{"compound": "MnNiS2O8", "space_group": "P-3m1", "method": "MS2", "largest local spin magnetic moment μ_spin [μB]": 4.610}
{"compound": "alpha-oxygen (O)", "system": "at p = 1.5 GPa", "method": "mBJ", "largest local spin magnetic moment μ_spin [μB]": 0.887}